Simulation summary

Crystal; System; Theory; Remark; log10(r/s⁻¹) for barrier crossing per vacant site from the gas at 1 Torr and 25 °C; log10(r/s⁻¹) for barrier crossing per vacant site from the gas at 1 Torr and 250 °C; log10(r/s⁻¹) for barrier crossing per vacant site from the gas at 1 Torr and 600 °C; log10 of the rate constant in s⁻¹ for reaction from the adsorbed state at 25 °C; log10 of the rate constant in s⁻¹ for reaction from the adsorbed state at 250 °C; log10 of the rate constant in s⁻¹ for reaction from the adsorbed state at 600 °C
a-SiO2 with 4.1 surface OH sites per nm²; etch step (*O)3SiF + PF3(g) → (*O)2SiF2 + *OPF2 (PF3 breaking the Si-O back bond), Si site, starting coordination 1 F (1.58 Å) + 3 O (1.60, 1.61, 1.63 Å), rupture of the 1.63 Å bond, lateral cell area 1.45 nm²; transition-state theory on HSE06-D3(BJ)//r2SCAN+rVV10 with a ωB97M-V cluster correction; "r2SCAN+rVV10 missed its lab check on barriers; one patch of a glass that a learned potential made; one site of one small amorphous model; the reference surface relaxed to a lower form; the surface is metastable, as it has a lower form"; -28.6; -16.1; -9.3; -24.6; -9.4; -1.3
(0001) surface of β-Si3N4 terminated by NH2 (6.0 nm⁻²) and NH (6.0 nm⁻²); etch step (*N)2(*NH)Si(CH3) + H2O(g) → (*N)2Si(CH3)(OH)···*NH2 (H2O adding across the Si-N back bond (to *NH)), periodic slab with a lateral area of 1.50 nm²; transition-state theory on HSE06-D3(BJ)//r2SCAN+rVV10; r2SCAN+rVV10 missed its lab check on barriers; -27.0; -14.7; -8.1; -23.6; -8.3; -0.2